DFT results

Ba2SrPbSe4 (space group P2/m, No. 10) was studied in DFT-r2SCAN (remark: doubtful), where its harmonic average of the effective mass of holes over crystal directions equals 0.650 mₑ.
ZrSiC2 (space group P63mc, No. 186) was studied in DFT-r2SCAN, where its harmonic average of the effective mass of holes over crystal directions equals 0.291 mₑ.
Pb2HfTiO6 (space group Imm2, No. 44) was studied in PBEsol+U, where its harmonic average of the effective mass of holes over crystal directions equals 1.170 mₑ.
Within mTASK, Ca3ZnO4 (space group Cmmm) is found to have a harmonic average of the effective mass of holes over crystal directions of 1.207 mₑ.
LaCu2BiO2S2 (space group P4mm, No. 99) was studied in DFT (LDA) (remark: doubtful), where its harmonic average of the effective mass of holes over crystal directions equals 1.377 mₑ.
Within rev-vdW-DF2, BaIn2Te3Se (space group C2) is found to have a harmonic average of the effective mass of holes over crystal directions of 0.709 mₑ.
Zn2InGa3O8 (space group R-3m) was studied in WC (remark: doubtful), where its harmonic average of the effective mass of holes over crystal directions equals 2.586 mₑ.
Within DFT-PBEsol, Mg2Cd4SeTe5 (space group P3m1, No. 156) is found to have a harmonic average of the effective mass of holes over crystal directions of 0.226 mₑ.
RbLiCd3O4 (space group Cm) was studied in DFT-PBEsol (remark: doubtful: two programs disagree under PBEsol), where its harmonic average of the effective mass of holes over crystal directions equals 0.734 mₑ.
Within rVV10, LiZnAs (space group R-3m, No. 166) is found to have a harmonic average of the effective mass of holes over crystal directions of 0.145 mₑ.
Within DFT-PBEsol, Ag2LuGaSe4 (space group I-4) (remark: doubtful) is found to have a harmonic average of the effective mass of holes over crystal directions of 1.909 mₑ.
Within BEEF-vdW, In2S2Se (space group Imm2) (remark: doubtful: the gap is so narrow that the bands may be inverted) is found to have a harmonic average of the effective mass of holes over crystal directions of 1.110 mₑ.
MgCd2PClI2 (space group Pm, No. 6) was studied in DFT-HSE06 (remark: doubtful), where its harmonic average of the effective mass of holes over crystal directions equals 0.469 mₑ.
InSb2O4Br (space group P4/mmm, No. 123) was studied in EV93, where its harmonic average of the effective mass of holes over crystal directions equals 0.812 mₑ.
CsSbS2 (space group R3m) was studied in DFT-PBEsol, where its harmonic average of the effective mass of holes over crystal directions equals 1.383 mₑ, its G_VRH equals 22.03 GPa, its Young's modulus (Voigt–Reuss–Hill average) equals 56.19 GPa, its c11 equals 67.60 GPa and its c12 equals 25.78 GPa.
Within DFT (LDA), Hg3PbS3Te (space group Pmn21, No. 31) is found to have a harmonic average of the effective mass of holes over crystal directions of 0.494 mₑ.
Within DFT (LDA), Cs2SrCdCl6 (space group Fm-3m, No. 225) is found to have a harmonic average of the effective mass of holes over crystal directions of 0.864 mₑ.
Within r²SCAN+rVV10, LaCN2I (space group P21/m, No. 11) (remark: doubtful) is found to have a harmonic average of the effective mass of holes over crystal directions of 0.605 mₑ.
Within DFT-PBEsol, Cd2SiGePAs3 (space group P1) is found to have a harmonic average of the effective mass of holes over crystal directions of 0.091 mₑ, a G_VRH of 32.35 GPa, a Young's modulus (Voigt–Reuss–Hill average) of 83.61 GPa, a ν (Hill average) of 0.292 and a longitudinal sound velocity v_l (polycrystalline) of 4.637 km s⁻¹.
Within PBEsol+D3(BJ), Cu2InGaS4 (space group I-42m) is found to have a harmonic average of the effective mass of holes over crystal directions of 0.213 mₑ.
Within DFT-PBEsol, KSbTe2 (space group R-3m, No. 166) (remark: doubtful) is found to have a harmonic average of the effective mass of holes over crystal directions of 1.033 mₑ.
Within OFR2, La5YO9 (space group P31m, No. 157) is found to have a harmonic average of the effective mass of holes over crystal directions of 2.451 mₑ.
Within WC, KGeO6I (space group P312, No. 149) (remark: doubtful) is found to have a harmonic average of the effective mass of holes over crystal directions of 6.258 mₑ.
Within DFT (LDA), SrPb2Se3 (space group P-3m1, No. 164) is found to have a harmonic average of the effective mass of holes over crystal directions of 0.258 mₑ.